Crystal	Method	Remark	Result
Ia-3 Sc2O3(100) on R-3m SrZrN2(10-14)	r²SCAN+rVV10	-	interface separation energy 1.80 J/m²; shortest film–substrate distance 2.02 Å; interface dipole 0.03 eV
ZrSi2-type HfGe2 (021)/cubic GaAs (110)	r²SCAN+rVV10	this method failed a lab check: work of separation	interface separation energy 0.80 J/m²
hexagonal YCu5 (0001)/tetragonal YPO4 (110)	r²SCAN+rVV10	this method failed a lab check: work of separation	interface separation energy 1.22 J/m²
P4/mmm FePt(001) on Fm-3m Co2FeAl(100)	r²SCAN+rVV10	-	interface separation energy 6.71 J/m²; shortest film–substrate distance 2.41 Å; junction contact potential 0.05 eV
I-4 BPO4(100) on C2/m BiSe2(10-1)	r²SCAN+rVV10	-	interface separation energy 0.34 J/m²; shortest film–substrate distance 2.76 Å; interface dipole 0.11 eV
rhombohedral LaAlO3 (11-20)/monoclinic ScNbO4 (110)	r²SCAN+rVV10	-	interface separation energy 1.97 J/m²; shortest film–substrate distance 1.88 Å; interface dipole 0.36 eV
Cu (111)/HfN (110) interface	r²SCAN+rVV10	-	work of interfacial separation per unit area 3.10 J/m²; adhesion energy W_ad (capped at twice the metal's surface energy) 3.10 J/m²; contact angle θ 48 degrees; equilibrium interface separation d_eq 2.18 Å
WC-type MoP (10-10)/trigonal CaCd2As2 (0001)	r²SCAN+rVV10	this method failed a lab check: work of separation	interface separation energy 0.98 J/m²
Ba (110)/Ni2Si (100) interface	r²SCAN+rVV10	-	work of interfacial separation per unit area 2.23 J/m²; adhesion energy W_ad (capped at twice the metal's surface energy) 0.80 J/m²; contact angle θ 0 degrees; equilibrium interface separation d_eq 2.08 Å
chalcopyrite CaGeN2 (100)/eulytite-type Bi4Ge3O12 (110)	r²SCAN+rVV10	-	interface separation energy 2.34 J/m²; shortest film–substrate distance 1.80 Å; interface dipole -0.40 eV
cubic ScPtSb (110)/cubic CaF2 (110)	r²SCAN+rVV10	-	interface separation energy 0.78 J/m²; shortest film–substrate distance 2.00 Å; interface dipole 2.23 eV
tetragonal InGaAs2 (100) [zincblende (110)]/chalcopyrite CuAlTe2 (110)	r²SCAN+rVV10	-	interface separation work (W_sep) 1.25 J/m²; shortest cross-interface distance d_min 2.34 Å; interface dipole 0.04 eV
tetragonal Si3Ge (112) [diamond structure (110)]/mullite-type Bi2Al4O9 (010)	r²SCAN+rVV10	-	interface separation energy 1.34 J/m²; shortest film–substrate distance 1.65 Å; interface dipole 1.87 eV
R-3m SmSI(0001) on P-4m2 Si3Ge(110) [diamond structure (100)]	r²SCAN+rVV10	-	interface separation energy 0.19 J/m²; shortest film–substrate distance 3.21 Å; interface dipole -0.54 eV
Pd(111) on Sc2Si2O7(110) (thortveitite structure)	r²SCAN+rVV10	this method failed a lab check: a work of adhesion's change between two substrates	work of interfacial separation per unit area 0.99 J/m²; adhesion energy W_ad (capped at twice the metal's surface energy) 0.99 J/m²; contact angle θ 118 degrees
cubic HfRu (110)/orthorhombic Sc2Se3 (001)	r²SCAN+rVV10	this method failed a lab check: work of separation	interface separation energy 1.83 J/m²